Calculated properties

* Ge(111) surface with each topmost Ge atom bonded to one H atom, etch step (*Ge)SiH(OH)2 → *GeH + Si(OH)2(g) (Si(OH)2 leaving), 1.25 nm² cell: RPBE//r2SCAN+rVV10 (remark: r2SCAN+rVV10 missed its lab check on desorption) energy change on reaction to the separated products 1.18 eV, energy required to desorb the volatile reaction product -0.13 eV